At the r²SCAN level, molybdenum interstitial in amorphous CaMgSi2O6 (charge state 0, averaged over cells) (remark: a learned potential made the glass) shows a Bader charge of Mo at the migration saddle point of 0.53 e, a net spin moment at the transition state of migration of 3 μ_B, a d_min(Mo–X), X = any atom, migration saddle point of 2.14 Å and an elastic strain energy of the glass network at the migration transition state of 4.52 eV.
At the r2SCAN on r2SCAN+rVV10 geometries level, a surface Mo atom (bonded to 2 O and 10 Mo, and to N of the adsorbate; 1.0 Å below the adsorbate-free surface's top heavy atom) beside intact adsorbed Ti(NMe2)4 on Mo(110)-(2×1)-O (θ = 1/2, 3-fold hollow sites) (surface coverage 0.89 nm⁻²) (remark: at best metastable, as a reacted form is lower) shows a ground-state partial charge on Mo from Bader analysis of 0.71 e and a Bader charge of Mo with the core hole (hole charge included) of 0.24 e.
At the r2SCAN on r2SCAN+rVV10 geometries level, a Mo atom (in ClMoO2; bonded to 2 O and Cl, and to O of the surface) of reacted MoO2Cl2 (split into ClMoO2 (on O and Ti) and Cl (on Ti)) on bare rutile TiO2(110) (coverage 0.87 per nm²) (remark: other products may be lower; less sure, as electrons probably drifted into a level that the hole pulls down) shows a Bader charge of Mo with the core hole (hole charge included) of 2.27 e and a Bader electrons gained by the adsorbate upon core-hole creation (overestimates the charge transfer) of 0.48.
According to r²SCAN, Mo diffusion via vacancies in Ru2Al3 (I4/mmm) (Ru-site substitutional–vacancy pair, vacancy also on the Ru site) has a QTAIM charge of Mo in the ground-state configuration of -1.19 e, a Mo magnetic moment in the lowest-energy configuration of 0 μ_B, a ground-state relaxation volume of 3.7 Å³, a minimum Mo-Ru distance in the ground state of 2.46 Å and a minimum Mo-Al distance in the ground state of 2.63 Å.
According to r²SCAN, molybdenum interstitial in amorphous GeS2 (q = +2, average of the lowest-energy sites of the cells) (remark: a learned potential made the glass; the guest binds to a flaw of the glass in some cells; charge or spin leaves the guest in some cells; an electronic state is unsure) has an atoms-in-molecules (AIM) charge on Mo of 1.46 e and a total spin moment M_tot of 2 μ_B.
According to r²SCAN, one additional Mo atom in a low-density amorphous SiO2 network (q = 0, average of the lowest-energy sites of the cells) (remark: the glass is a bond-switching model) has an atoms-in-molecules (AIM) charge on Mo of 0.93 e and a total spin moment M_tot of 4 μ_B.
At the r²SCAN level, Mo on Al's site in OsAl (Pm-3m) shows a partial charge on molybdenum from Bader analysis of 1.07 e, a local magnetic moment on Mo of 0 μ_B, an Ω_rel of 3.6 Å³, a closest Mo-Os contact of 2.61 Å and a closest Mo-Al contact of 3.01 Å.